Simulation summary

ScCu2InO4 (P-3m1) by r²SCAN → volume 13 Å³ per atom
InGa5N6 (Cm) by HSE06@PBE → calculated band gap 2.5 eV
Zn2STe (P3m1), -0.75% biaxial strain in the (11-20) plane by PET-OMat-S (machine-learned potential) → lowest optical phonon at the zone centre (negative if imaginary) 41.50 cm⁻¹
InGa3AlN5 (P1), P1 order with 80% unlike pairs by PET-OMAD-S (machine-learned potential) → volume 12 Å³ per atom
CuI (P4/nmm), ε_[110] = -1%, uniaxial by r2SCAN+rVV10 → lowest optical phonon at the zone centre (negative if imaginary) -31.22 cm⁻¹
NbZr2O6 (P-3m1), -0.5% biaxial strain in the (11-20) plane by PBE → density of states within about 0.2 eV of the Fermi level 0.663 states/eV per atom, energy relative to the unstrained cell 0.686 meV/atom, mean in-plane stress, positive in tension -1.794 GPa
ordered SrTi0.5Zr0.5O3 (P4/mmm) by PBEsol (remark: doubtful) → electron effective mass 0.65 electron masses
KSbO3 (R-3), [0001]–[11-20] shear strain: +2.25% by LDA → electron effective mass 0.43 electron masses